Q: What does r2SCAN give for CsHg2Bi (Pnma)?
A: The atomic volume is 44.9 Å³ per atom.